DFT results

[LAK] Bi2PbO6 [P-31m, trigonal]: calculated Eg = 0.74 eV [measured: band gap = 1.92 eV (PbSb2O6 type)]
[mBEEF] CoCuLaP2 [I-4m2, tetragonal] (remark: doubtful: it relaxed to a cell whose proportions differ from the given one's by over 8%): reflectivity at 589 nm = 41.02 %, RI at 589 nm = 2.591, extinction coefficient at 589 nm = 2.163, RI at 193 nm = 1.828, extinction coefficient at 193 nm = 1.879
[HISS] Al2V5C3 [R-3m, rhombohedral], +4.5% [1-100]/[11-20] shear strain: calculated Eg = 0.00 eV
[HSE06 hybrid DFT] Al2Ga5P4Sb3 [R3m, rhombohedral]: calculated Eg = 0.26 eV
[GGA-PBEsol] AuSrO2 [C2/m, monoclinic], -1.5% uniaxial deformation along [010], cell otherwise fixed (remark: doubtful): hole effective mass (harmonic mean over directions) = 1.332 m₀
[DFT-LDA] Ga4S4SeTe [C2/m], at 6 GPa: calculated Eg = 0.00 eV
[HSE06 hybrid DFT] SnPdTi6 [P3, trigonal]: formation energy = -0.35 eV atom⁻¹
[PET-OMat-S (machine-learned potential)] AlIn2Se4 [I-4, tetragonal], +0.75% isotropic strain within the (001) plane: strain energy per atom = 0.320 meV atom⁻¹, ⟨σ∥⟩ (tension positive) = 0.215 GPa
[r²SCAN+SOC] Fe2Nb2Sc2SiGe3 [Cm, monoclinic], -1.5% isotropic strain within the (100) plane: DOS near EF (about ±0.2 eV) = 0.633 states/eV per atom
[GGA-PBEsol] RbCdCO3H [P-6m2], on the lattice of KCdCO3H: me* = 0.34 m₀
[r2SCAN meta-GGA] TaWO4 [Pmn21]: density ρ = 10.36 g/cm3, mean nearest-neighbour distance = 1.983 Å, unit-cell parameter a = 2.773 Å, b-axis length = 9.953 Å, c-axis lattice parameter = 4.978 Å, average W-site bond length (6 nearest neighbors) = 2.037 Å
[PBEsol+DMFT] PdNiY2As2 [Pmc21, orthorhombic], uniaxially strained by +0.8% along [010]: highest long-lived on-site d-electron moment in the paramagnetic (PM) phase = 0.032 μ_B, maximum short-time (τ = 0) d-shell moment = 0.963 μ_B, mass enhancement m*/m = 1.055